DFT results

r²SCAN gives CuPt-ordered Ga2AsP (space group R3m) (remark: with a line 68% as strong at 342 cm⁻¹) a Raman shift of the strongest line above 50 cm⁻¹ of 273 cm-1.